DFT (r2SCAN) run on Co10FeB3 (Fm-3m, No. 225) finished: bulk elastic modulus = 224 GPa